{"compound": "Mn4CuAl5 intermetallic", "space_group": "P4/mmm, tetragonal", "method": "r²SCAN", "a [Å]": 2.747, "c [Å]": 17.67}